DFT results

reaction AlCl3* → AlCl2* + Cl* on Al-terminated θ-CuAl2(001) precovered with 2.2 acac per nm², 1.83 nm² cell, acac: acetylacetonate
functional: optB88-vdW//rev-vdW-DF2
remark: the same calculation in rev-vdW-DF2 missed its lab check on clean surfaces' barriers; the saddle has no imaginary mode on a rigid slab; the surface itself rearranges; counts from the reactant's rearranged layer; the top may be too high, as its layer is in a higher form than the reactant's
apparent activation energy relative to the gas-phase reactant: -1.53 eV

homogeneous gas reaction in which RhH(CO)₃ oxidatively adds HBr to afford RhH₂Br(CO)₃
functional: ωB97M-V//ωB97X-D3(BJ)
quantum tunnelling correction factor at 100 °C from the Eckart model for the highest transition state: 1.1
quantum tunnelling correction factor at 200 °C from the Eckart model for the highest transition state: 1.1
quantum tunnelling correction factor at 300 °C from the Eckart model for the highest transition state: 1
quantum tunnelling correction factor at 400 °C from the Eckart model for the highest transition state: 1

(2×1)-reconstructed Ge(100) surface with one Ge–OH and one Ge–H per dimer, all Ge–OH on the same side of the row, surface O atom (bonded to H, and to Si of the adsorbate; accepting an H bond from O; 0.4 Å above the adsorbate-free surface's top heavy atom) beside reacted Si2H6 (split into H3OSi (with OH from the slab, on Ge) and H4Si (with no bond to the surface)), adsorbed at a surface density of 0.78 × 10¹⁴ per cm²
functional: r2SCAN ΔSCF on r2SCAN+rVV10 geometries
remark: its lab check passed, but had no case like this; other products may be lower
EB(O 1s) (adsorbate-free surface E_vac = 0, calibrated to one experimental line): 537.36 eV

bond-breaking step CH₃N(CH₂)CH₂* → CH₂NCH₂* + CH₃* on η2-CuAl(001) (b < c < a) terminated in Al/Cu
functional: optB88-vdW//rev-vdW-DF2
remark: the same calculation in rev-vdW-DF2 missed its lab check; a stray imaginary mode, so a lower structure may lie near
ETS − EIS, with the adsorbed reactant as initial state: 1.78 eV

amorphous GaZnO_x (Ga/Zn = 1/1), O atom (bonded to 3 Ga; 2.94 Å from the defect) at interstitial H (charge -1; as H on metal; nearest metals Zn at 1.7 Å, Ga at 1.8 Å, Zn at 3.1 Å, Zn at 3.2 Å and Ga at 3.2 Å)
functional: r²SCAN
remark: not checked against measurements; a learned potential made the glass; usually not the lowest form at this charge; without the cell's charged background, about 0.2 eV higher per unit of positive charge; with the core hole its sign may differ
initial-state oxygen 1s core-electron binding energy minus its mean value in the film without defects: 0.10 eV
O 1s BE shift (initial state only, same atom, defective minus pristine): -0.21 eV

Al₂O₃(0001) (α phase, clean surface), Br atom (bonded to Ti) of intact adsorbed TiBr4, adsorbed at a surface density of 0.73 × 10¹⁴ per cm²
functional: HSE06 ΔSCF on r2SCAN+rVV10 geometries
remark: not checked against measurements; partly dissociated, with a bond stretched by over 18%
Br 3d5/2 XPS chemical shift referenced to the Br atom bonded to Ti in the free TiBr₄ molecule: -2.41 eV

Si₃H₈* dissociation to SiH₃SiHSiH₃* and H* on the Co/Si-terminated CoSi(100) surface with 13.7 preadsorbed Si atoms per nm², surface cell area 1.17 nm²
functional: harmonic transition-state theory on optB88-vdW//rev-vdW-DF2
remark: the same calculation in rev-vdW-DF2 missed its lab check on clean surfaces' barriers
log10 of the forward rate coefficient in s⁻¹ at 200 °C: 7.3
log10 of the forward rate coefficient in s⁻¹ at 300 °C: 8.2
log10 of the forward rate coefficient in s⁻¹ at 400 °C: 8.8
log₁₀(k_−1/s⁻¹), reverse step, per site with θ = 1 for each reacting adsorbate, T = 300 °C: -1.0
reactive sticking coefficient at 300 °C (log10): -2.7

a-InGaZnO (In:Ga:Zn = 5:1:6), In atom (bonded to 6 O; 3.31 Å from the defect) at an O vacancy with one H 2.6 Å away (charge -1; as H on metal; the missing O was bonded to 2 In and 2 Zn; the metals nearest to the vacant site are In at 1.6 Å, In at 1.9 Å, Zn at 2.6 Å, Zn at 2.7 Å and Zn at 2.9 Å)
functional: r²SCAN
remark: such values missed their lab check, which had only other elements; a learned potential made the glass; it may ionize in a larger cell; metals trap two of the electrons, and in HSE06 such forms are almost never as stable as charge +1; the sign means little, as η is near 1
¹¹⁵In NMR quadrupolar coupling parameter C_Q: -123 MHz
electric field gradient asymmetry parameter: 0.96

Al substituting for Ni at the Si-terminated NiSi₂(111)/N-terminated TiN(111) coincidence interface, substituting at the Ni site of greatest compression, areal density one solute per 0.88 nm², 7:12 cell matching, rotation angle 10.9°, TiN in-plane strains of -2.8% and -2.8%
functional: r²SCAN
remark: not checked against measurements; an idealized interface, with no sites tried inside the TiN; the solute relaxes over 1 Å off that site
E_seg relative to a substitutional site in bulk NiSi₂ (negative if bound): -0.51 eV

amorphous InZnO_x (In/Zn = 5/1), In atom (bonded to 5 O; 3.76 Å from the defect) at interstitial H (charge -1; as a hydroxyl; nearest metals Zn at 2.5 Å, In at 2.6 Å, In at 2.6 Å, In at 2.7 Å and In at 3.1 Å)
functional: r²SCAN
remark: not checked against measurements; a learned potential made the glass; it may ionize in a larger cell; metals trap two of the electrons, and in HSE06 such forms are almost never as stable as charge +1; includes a lasting rearrangement of the glass; without the cell's charged background, about 0.2 eV higher per unit of positive charge; with the core hole its sign may differ
initial-state indium 1s core-electron binding energy minus its mean value in the film without defects: 0.38 eV
In 1s BE shift (initial state only, same atom, defective minus pristine): -0.05 eV

AlMo₃ [Pm-3n], La replacing Mo (LaMo), rich limits from the elemental reference phases or the onset of spontaneous vacancy formation, neglecting secondary compound phases
functional: PBEsol on r2SCAN geometries
remark: not checked against measurements
solution energy of La under Mo-rich conditions, relative to bulk La: 3.72 eV
solution energy of La under Al-rich conditions, relative to bulk La: 3.40 eV

m-HfO₂, Nb–Sc complex (NbHf–ScHf), most stable configuration of each charge state
functional: r²SCAN
remark: not checked against measurements
relaxation volume in charge state -1 with the Fermi level at the valence band maximum: 0.3 Å³
relaxation volume (charge state -1, electron reservoir at the CBM): -0.5 Å³

the reaction Co(tmeda)Cl2* → CoCl2* + tmeda* on Si-terminated CoSi2(111) precovered with 5.4 CH3 per nm², 1.49 nm² cell, tmeda: tetramethylethylenediamine
functional: harmonic transition-state theory on rev-vdW-DF2
remark: this method missed its lab check on clean surfaces' barriers; the surface itself rearranges; DFT didn't follow the whole path; may be too fast, as any rise to the separated fragments isn't counted
log10 of the forward rate coefficient in s⁻¹ at 200 °C: 0.9
log10 of the forward rate coefficient in s⁻¹ at 300 °C: 2.9
log10 of the forward rate coefficient in s⁻¹ at 400 °C: 4.3

wurtzite GaN [P6₃mc], Cd–Cd complex (CdGa–CdGa), total spin moment of 1 μB in the -1 charge state and 0 μB in the -2 charge state
functional: HISS
remark: the pair isn't bound at some charges; this method missed its lab check
double acceptor level (-/2-) above Ev: 1.64 eV
double acceptor level (-/2-) below Ec: 2.42 eV

perovskite-type BaZrO₃ with 2 Na on the Ba sublattice and 1 vacancy on the O sublattice per 8 formula units, energetically lowest arrangement found, zero-stress geometry, Pmm2, pseudocubic a ≤ b ≤ c (a shortest, c longest)
functional: LDA
remark: not checked against measurements; its symmetry isn't settled; includes local shifts around the defects
average polar displacement of Zr along a: 0.024 Å
average polar shift of Zr in the b direction: 0.000 Å
average polar displacement of Zr along c: 0.000 Å

an N vacancy near the interface of Si3N4 on the polar faces of Al0.25Ga0.75N, 1.2 Å into the amorphous Si3N4 from interface 1, the metal face, (0001), of Al0.25Ga0.75N against Si3N4
functional: HISS
remark: one site in one model; shallow levels aren't counted
equilibrium charge state with EF = E_VBM of Al₀.₂₅Ga₀.₇₅N: 3 e
q (EF at Al₀.₂₅Ga₀.₇₅N CBM): -1 e

monoclinic ZrO₂(001) hydroxylated to 7.5 bridging OH/nm², reaction O-TiCl3* + H2O → O-TiCl2(OH)* + HCl (co-reactant's ligand exchange; following O-H* + TiCl4 → O-TiCl3* + HCl; the grafted Ti is bonded to two O and one OH of the surface), 1.07 nm² supercell
functional: HSE06-D3(BJ)//r2SCAN+rVV10
remark: not checked against measurements
energy of adsorption of the unreacted species (exothermic taken as negative): -1.21 eV
reaction energy with reactants and products at infinite separation: 0.47 eV
reaction energy from separated reactants to separated products at the most favorable site found: 0.02 eV
reaction energy ΔEr before product desorption, referenced to the separated reactants: -0.19 eV
energy required to desorb the gaseous product: 0.66 eV

Zr₂Al₂O₇ with an amorphous structure, reaction Zr-O + H2 → Zr-H + H-O of one molecule with one Zr-O bond, reaction product at a typical 2.16 Å bond, attacked Zr 6-fold coordinated by O, leaving O bound to 1 Al and 2 Zr at 117° and 125° to the bond
functional: r2SCAN+rVV10
remark: a learned potential made the glass; other bonds change too; the attacked bond doesn't fully break
interatomic distance from the attacked Zr center to the leaving-group O: 2.41 Å
Zr–H attack distance (target atom to the attacking atom of the molecule): 1.92 Å
H···H distance (attacking atom of the molecule to transferred atom): 2.75 Å
O(leaving)–H(transferred) distance: 1.00 Å

SnF₄(001), reaction Sn(C2H5)3* + F* + C2H6(g) → Sn(C2H5)4* + HF(g) at a top Sn atom (originally bonded to 6 F), 1.65 nm² surface cell
functional: HSE06-D3(BJ)//r2SCAN+rVV10
remark: not checked against measurements; a ligand is more a radical than an anion; a state is an ion pair, not a neutral adsorbed molecule; a state may be metastable; its electronic state is in doubt
energy of reaction for ligand uptake: 3.23 eV

IrAl/HfO₂/IrAl capacitor (polar Pca2_1 (001) film, (110) electrodes, short-circuited), 8 cation planes thick, CsCl-type IrAl strained to fit the film, abrupt single-domain model, polarization counted from cubic fluorite, polarized from bottom to top, with one O moved from the film's outermost layer into the electrode at the bottom interface, one per 79 Å², neutral cell, planes counted from the interface that the polarization points away from
functional: r2SCAN+rVV10
remark: not checked against measurements
defect-induced band-edge shift in cation plane 7 (referenced to EF): -0.01 eV
defect-induced band-edge shift in cation plane 8 (referenced to EF): 0.01 eV

AlN(10-10), with one OH on each top Al and one H on each top N, reaction O-H* + InMe3 → O-InMe2* + CH4 (first ligand exchange), 0.93 nm² cell
functional: transition-state theory on HSE06-D3(BJ)//r2SCAN+rVV10
remark: r2SCAN+rVV10 missed its lab check on barriers
base-10 logarithm of the rate constant (s⁻¹) at 400 °C, with the adsorbed state as the initial state: 8.7

near-interface hydrogen interstitial in SiO₂/4H-SiC(1-100), 5.6 Å into the 4H-SiC from interface 2, bonded to 1 C at charge +1, bonded to 4 Si at charge -1
functional: HSE06
remark: one site in one model; a metastable level; this method missed its lab check; includes rebonding
Franck–Condon level for 0 → +1 above the valence band top of 4H-SiC: -0.19 eV
relaxation energy after the vertical transition from charge 0 to +1: 2.57 eV
configuration coordinate displacement ΔQ for the +1/0 transition: 1.7 amu^½ Å

reaction [TaO(OH)₄(H₂O)]⁻(aq) + C₆H₅NO₂(aq) ⇌ [TaO(C₆H₄NO₂)(OH)₃]⁻(aq) + 2 H₂O, ligand, in any protonation state: picolinate
functional: ωB97M-V/SMD//B3LYP-D4 with no outer waters
remark: not checked against measurements, and ωB97M-V/SMD's mean absolute error on binding constants is 9.3 log units
log10(Keq) at T = 25 °C: 8.8
standard reaction free energy ΔG° at 25 °C: -50.1 kJ mol⁻¹

oxygen at an interstitial site near the junction of orthorhombic-phase HfO₂(100) and amorphous SiO₂, 0.1 Å into the orthorhombic HfO2 from interface 1, bonded to 1 Hf + 1 O at charge +1, bonded to 1 Hf + 1 Si at charge -2
functional: TASK
remark: one site in one model; shallow levels aren't counted
lowest-formation-energy charge state at the VBM of orthorhombic HfO₂: 1 e
lowest-energy charge state with the Fermi level at the conduction-band minimum of orthorhombic HfO₂: -2 e